{"formula": "Ba5(AsO4)3Cl apatite", "xc": "r2SCAN", "nearest neighbours (As–O) [Å]": 1.69, "nearest neighbours (Ba–O) [Å]": 2.61, "nearest neighbours (Ba–Cl) [Å]": 3.29}
{"formula": "Cs3TbEr2S6", "sg": "C2/m", "xc": "r2SCAN+rVV10 shifted to the HSE06 gap", "remark": "4f levels left out", "onset of direct absorption at 1 per μm [eV]": 3.61, "calculated onset above band gap [eV]": 0.62, "onset of direct absorption at 10 per μm [eV]": 3.77, "direct absorption at 589 nm [per μm]": 0.00, "efficiency of an ideal solar cell 0.5 μm thick by direct absorption [%]": 0.7}
{"formula": "hexagonal intermetallic Mg2NiAl3", "sg": "P6_3/mmc, hexagonal", "xc": "r2SCAN", "permittivity at 633 nm (ε1)": -11, "permittivity at 633 nm (ε2)": 33}
{"formula": "monoclinic CsCePdS3 (cesium cerium palladium sulfide)", "sg": "P2_1/m, monoclinic", "xc": "r2SCAN+rVV10", "volume [Å³ per atom]": 28}
{"formula": "Sr2LaPd4Sn3", "sg": "P-4m2", "xc": "r2SCAN", "quadrupole coupling size (La) [MHz]": 111, "highest NQR line (La) [MHz]": 23.8}
{"formula": "tetragonal intermetallic ScTaRu", "sg": "I4/mmm, tetragonal", "xc": "r2SCAN", "states at the Fermi level [per eV per atom]": 0.67}
{"formula": "LaAg2SbSe4", "sg": "Imma", "xc": "r2SCAN + spin-orbit coupling", "valence spin splitting [meV]": 0.00, "valence spin splitting coefficient α [eV Å]": 0.00, "conduction spin splitting [meV]": 0.00, "conduction spin splitting coefficient α [eV Å]": 0.00}
{"formula": "monoclinic Co6(P3O10)(P2O7)2", "sg": "P2_1/m, monoclinic", "xc": "r2SCAN+U", "nearest neighbours (P–O) [Å]": 1.49, "nearest neighbours (Co–O) [Å]": 1.97}
{"formula": "cubic intermetallic VMnFeCo", "sg": "F-43m, cubic", "xc": "r2SCAN", "plasma frequency [eV]": 3.86, "rms Fermi velocity [×10⁵ m/s]": 4.80, "resistivity times mean free path [×10⁻¹⁶ Ω m²]": 16.8, "spin polarisation of current [%]": 89}
{"formula": "monoclinic Ti8GaSi2 (titanium gallium silicide)", "sg": "C2/m, monoclinic", "xc": "r2SCAN", "calculated band gap [eV]": 0.0}
{"formula": "triclinic LiCrMo2O8 (lithium chromium molybdenum oxide)", "sg": "P-1, triclinic", "xc": "r2SCAN+U", "magnetic moment [μB per atom]": 0.0}
{"formula": "tetragonal LaIn2Sb (lanthanum indium antimonide)", "sg": "P4/mmm, tetragonal", "xc": "r2SCAN+rVV10", "elastic constant (C11) [GPa]": 82.6, "elastic constant (C12) [GPa]": 51.3, "elastic constant (C13) [GPa]": 43.0, "elastic constant (C33) [GPa]": 75.7, "elastic constant (C44) [GPa]": 32.1, "elastic constant (C66) [GPa]": 29.4}